Computed values

- NaTe [P42/mnm, no. 136]: r²SCAN+rVV10 shear modulus 3 GPa, Young's modulus 8 GPa
- PbAl2GeO6 [R-3, no. 148]: r²SCAN+rVV10 bulk modulus 63 GPa
- LuAgTl [P-62m, no. 189]: r2SCAN shear modulus 43 GPa, Young's modulus 109 GPa
- NaMn2F5 [P-1, no. 2], transition: Curie: r²SCAN fit to orders, mean field mean-field Curie temperature by the fit to orders 102 K
- MgAl2S4 [I-42m, no. 121]: PBE density 2.19 g/cm³, energy above competing phases 26 meV/atom, cohesive energy 4.12 eV/atom
- ordered Na1.5Li0.5GeO3 [C2/m, no. 12]: r2SCAN volume 9.8 Å³ per atom
- VWN2 [Pbcm, no. 57]: r2SCAN shear modulus 187 GPa, Young's modulus 462 GPa
- VPoCl6 [P-31m, no. 162]: r²SCAN+U volume 30.1 Å³ per atom